When Al(acac)(CH3)2(ads) → Al(CH3)2(ads) + acac(ads) on Ru(10-11) (acac: acetylacetonate) is calculated with harmonic transition-state theory on rev-vdW-DF2 (remark: this method missed its lab check on barriers; the path may rise further; only an estimate, as no saddle converged), the log10 of the forward rate constant in s⁻¹ (200 °C) is -3.2, the log10 of the forward rate constant in s⁻¹ (300 °C) is -0.1, the log10 of the forward rate constant in s⁻¹ (400 °C) is 2.0, the log10 of the backward rate constant in s⁻¹ (300 °C, per site at unit coverages) is 3.4 and the log10 of the reaction probability per collision from the gas (300 °C) is 0.0.
We ran harmonic transition-state theory on rev-vdW-DF2 on the reaction Zn(iPr-amd)(C2H5)* → Zn(iPr-amd)* + C2H5* on Cu(111) (iPr-amd: N,N'-diisopropylacetamidinate) (remark: this method missed its lab check on barriers) and found that its log10 of the forward rate constant in s⁻¹ (200 °C) is 5.4, its log10 of the forward rate constant in s⁻¹ (300 °C) is 6.6, its log10 of the forward rate constant in s⁻¹ (400 °C) is 7.5, its log10 of the backward rate constant in s⁻¹ (300 °C, per site at unit coverages) is 4.2 and its log10 of the reaction probability per collision from the gas (300 °C) is -0.9.
When the reaction HfCp(NH)Cl2* → HfCpNCl2* + H* on Hf/N-terminated HfN(100) is calculated with harmonic transition-state theory on RPBE//rev-vdW-DF2 (remark: the barrier may be too low, as DFT didn't follow the whole path), the log10 of the forward rate constant in s⁻¹ (200 °C) is 3.2, the log10 of the forward rate constant in s⁻¹ (300 °C) is 5.0, the log10 of the forward rate constant in s⁻¹ (400 °C) is 6.3 and the log10 of the backward rate constant in s⁻¹ (300 °C, per site at unit coverages) is 6.9.
We ran harmonic transition-state theory on r²SCAN+rVV10//rev-vdW-DF2 on the reaction Rh(acac)(cod)* → Rh(cyclo[CH2CH2CHCHCH2CHCHCH])(acac)* + H* on Rh(211) precovered with 5.6 Al per nm² (1.78 nm² cell, acac: acetylacetonate, cod: 1,5-cyclooctadiene) (remark: the same calculation in rev-vdW-DF2 missed its lab check on clean surfaces' barriers; it may split as it lands; the slab's lower magnetic state isn't used; may be too fast, as any rise to the separated fragments isn't counted) and found that its log10 of the forward rate constant in s⁻¹ (200 °C) is 2.2, its log10 of the forward rate constant in s⁻¹ (300 °C) is 3.9 and its log10 of the forward rate constant in s⁻¹ (400 °C) is 5.1.
We ran harmonic transition-state theory on RPBE//rev-vdW-DF2 on the MoF6* → MoF5* + F* step on Mo3Si(110) with Si termination and 14.8 F per nm² preadsorbed (1.35 nm² of surface per periodic cell) (remark: the surface itself rearranges; the layer has a lower arrangement that the search missed; the saddle has no imaginary mode on a rigid slab; the layer rearranges into a higher form than its reference, and a lower one may exist; may include a further rebuilding of the surface; the reactant is unbound in this method, so this means little) and found that its log10 of the forward rate constant in s⁻¹ (200 °C) is 5.2, its log10 of the forward rate constant in s⁻¹ (300 °C) is 6.4 and its log10 of the forward rate constant in s⁻¹ (400 °C) is 7.3.
We ran harmonic transition-state theory on RPBE//rev-vdW-DF2 on the reaction Ru(EtCp)2* → Ru(cyclo[C(CHCH3)CHCHCHCH])(EtCp)* + H* on Al-terminated RuAl(100) precovered with 14.9 Al per nm² (1.61 nm² cell) (remark: the barrier may be too high, as the path starts above the reactants' lowest state; the layer is metastable; only an estimate, as no saddle converged; may be too fast, as any rise to the separated fragments isn't counted; the reactant is unbound in this method, so this means little) and found that its log10 of the forward rate constant in s⁻¹ (200 °C) is -3.8, its log10 of the forward rate constant in s⁻¹ (300 °C) is -0.9 and its log10 of the forward rate constant in s⁻¹ (400 °C) is 1.1.
When SiCl4* → SiCl3* + Cl* over Si-terminated tetragonal MoSi2(112) in the presence of 8.1 CO per nm² (1.24 nm² of surface per periodic cell) is calculated with harmonic transition-state theory on RPBE//rev-vdW-DF2 (remark: the surface itself rearranges; the layer rearranges into a lower form than its reference; an adsorbed state may be short-lived; the layer has a lower arrangement that the search missed; counts from the reactant's rearranged layer; the top may be too high, as its layer is in a higher form than the reactant's; may include a further rebuilding of the surface; may be too fast, as any rise to the separated fragments isn't counted; the reactant is unbound in this method, so this means little), the log10 of the forward rate constant in s⁻¹ (200 °C) is -3.8, the log10 of the forward rate constant in s⁻¹ (300 °C) is -1.0 and the log10 of the forward rate constant in s⁻¹ (400 °C) is 0.9.
We ran harmonic transition-state theory on optB88-vdW//rev-vdW-DF2 on Si2H6* dissociation to 2 SiH3* on the Si termination of TaSi2(10-12), precovered with 15.7 F per nm² (1.53 nm² of surface per periodic cell) (remark: the same calculation in rev-vdW-DF2 missed its lab check on clean surfaces' barriers; the surface itself rearranges; the layer rearranges into a lower form than its reference; it may split as it lands; the layer has a lower arrangement that the search missed; the barrier may be too high, as the path starts above the reactants' lowest state; counts from the reactant's rearranged layer; the top may be too high, as its layer is in a higher form than the reactant's; the search may have missed a lower arrangement of the layer; may include a further rebuilding of the surface; a lower path, on which other bonds change too, may exist) and found that its log10 of the forward rate constant in s⁻¹ (200 °C) is -7.1, its log10 of the forward rate constant in s⁻¹ (300 °C) is -3.8 and its log10 of the forward rate constant in s⁻¹ (400 °C) is -1.5.
We ran harmonic transition-state theory on optB88-vdW//rev-vdW-DF2 on the surface reaction Si2H6* → SiH3SiH2* + H* over NiSi(111) (Ni/Si termination) at an iPr-dad coverage of 0.6 per nm² (1.54 nm² cell, iPr-dad: 1,4-diisopropyl-1,4-diazabutadiene) (remark: the same calculation in rev-vdW-DF2 missed its lab check on clean surfaces' barriers; an adsorbed state may be short-lived) and found that its log10 of the forward rate constant in s⁻¹ (200 °C) is 12.8, its log10 of the forward rate constant in s⁻¹ (300 °C) is 12.8 and its log10 of the forward rate constant in s⁻¹ (400 °C) is 12.9.
We ran harmonic transition-state theory on optB88-vdW//rev-vdW-DF2 on the reaction (EtCp)* → CH3CH2CCHCHCHCH* on Co/Si-terminated CoSi2(110) (remark: the same calculation in rev-vdW-DF2 missed its lab check on barriers) and found that its log10 of the forward rate constant in s⁻¹ (200 °C) is 3.1, its log10 of the forward rate constant in s⁻¹ (300 °C) is 4.7, its log10 of the forward rate constant in s⁻¹ (400 °C) is 5.9 and its log10 of the backward rate constant in s⁻¹ (300 °C) is 6.4.
We ran harmonic transition-state theory on r²SCAN+rVV10//rev-vdW-DF2 on the Langmuir–Hinshelwood step cyclo[CCH(O)CH2CH2CHCHCH2CH2](a) + O(a) → cyclo[CCH(O)CH2CH2CCHCH2CH2](a) + OH(a) over Ir(100) (remark: the same calculation in rev-vdW-DF2 missed its lab check on barriers) and found that its log10 of the forward rate constant in s⁻¹ (200 °C, per site at unit coverages) is 0.9, its log10 of the forward rate constant in s⁻¹ (300 °C, per site at unit coverages) is 3.1, its log10 of the forward rate constant in s⁻¹ (400 °C, per site at unit coverages) is 4.6 and its log10 of the backward rate constant in s⁻¹ (300 °C, per site at unit coverages) is -2.5.
We ran harmonic transition-state theory on optB88-vdW//rev-vdW-DF2 on the loss of one H atom from adsorbed CH3CH2OH to the Mo(110) surface, leaving CH3CHOH* and H*, at a (CH3)3CN precoverage of 2.9 per nm² (1.75 nm² of surface per periodic cell) (remark: the same calculation in rev-vdW-DF2 missed its lab check on clean surfaces' barriers) and found that its log10 of the forward rate constant in s⁻¹ (200 °C) is 4.8, its log10 of the forward rate constant in s⁻¹ (300 °C) is 6.0, its log10 of the forward rate constant in s⁻¹ (400 °C) is 6.9 and its log10 of the backward rate constant in s⁻¹ (300 °C, per site at unit coverages) is 2.7.